Formula; Symmetry; Method; Unit-cell edge length a [Å]; Lattice parameter b [Å]; c-axis lattice parameter [Å]
Al₃Mg₉Ba; P1̄; r2SCAN meta-GGA; 5.822; 7.716; 7.766